r2SCAN+rVV10 predicts that LaBN2 in Cmc2_1, #36 has a magnetic moment of 0.00 μ_B/atom.
r2SCAN+rVV10 gives LaZrSn in I4/mmm a volume per atom of 29.1 Å³ per atom.
RPBE harmonic vibrations gives the +1.5% strained Pt3Sn/Re(0001) surface at 180 °C a metal–CO stretching frequency for on-top CO of 421 cm^-1.
PBE predicts that a slab of rhodium on palladium on gold (111) strained by +2% and held at 100 Pa and 400 °C has an O + H barrier height of 1.53 eV and an activation energy for OH + H of 1.51 eV.
r²SCAN predicts that LaTcSi in Pnma, #62 has a volume per atom of 19.7 Å³ per atom.
r²SCAN gives ZnS in C2/m, #12 a ρ_calc of 4.04 g cm⁻³, an energy relative to the most stable decomposition products of 38 meV atom⁻¹ and an energy of cohesion of 3.16 eV atom⁻¹. In experiments on ZnS (phase not stated), the cohesive energy is 145.8 kcal/mol (atomization energy per formula unit). In experiments on ZnS (wurtzite, P63mc), the density is 4088 kg/m³ (298 K).
r2SCAN+rVV10 gives a (0001)-oriented surface of PtTe in R-3m, #166 a surface energy σ of 0.32 J m⁻².
PBE0 gives LiBiZrF8 in I-4, #82 a volume per atom of 13.4 Å³ per atom.